Formula & Case & Theory & Remark & Bond dissociation energy at 0 K [eV] \\
\hline
gas-phase dissociation ZrCl3(OEt) → ZrCl2(OEt) + Cl & - & B2GP-PLYP-D3(BJ)//ωB97X-D3(BJ) & not checked against measurements & 5.05 \\
the gas-phase dissociation NMe2Pr → CH2NMe2 + C2H5 & parent molecule: N,N-dimethylpropylamine & r2SCAN-D4//ωB97X-D3(BJ) & not checked against measurements & 2.97 \\